SiO2(101) surface in the α-cristobalite phase with a silanol number of 4.9 OH/nm² (single silanols), etch step (*O)2HfF2 + HF(g) → (*O)HfF3 + *OH (HF breaking the Hf-O back bond; once the site has reacted with 1 HF; Hf in place of the reacting Si atom; the site also has a dative bond to *OH), A_cell = 1.63 nm² by r2SCAN+rVV10 (remark: the saddle covers only part of the step) -> change in the cell's outward dipole (at the transition state, from the surface before the step) -0.04 e Å
Si(111), with one H on each top Si atom, etch step (*Si)SiH2F + H2O(g) → *SiH + SiH2F(OH)(g) (H2O breaking the last Si-Si back bond), 1.15 nm² cell by r2SCAN+rVV10 -> change in the cell's outward dipole (at the transition state, from the surface before the step) 0.29 e Å, Hirshfeld charge of the reacting O atom (at the transition state) -0.14 e, Hirshfeld charge of the reacting H atom (at the transition state) 0.09 e, change in the cell's outward dipole (after the step, with any gaseous product gone, from the surface before the step) 0.07 e Å